Simulation summary

formula & symmetry & method & Hill shear modulus [GPa] & Young's modulus (Voigt–Reuss–Hill average) [GPa] \\
\hline
In2Al2PAs3 & Amm2 & MACE-MPA-0 (machine-learned potential) & 27.24 & 72.04 \\
NiPtGeSi & Pmn2$_1$ & SevenNet-l3i5 (machine-learned potential) & 38.84 & 107.2 \\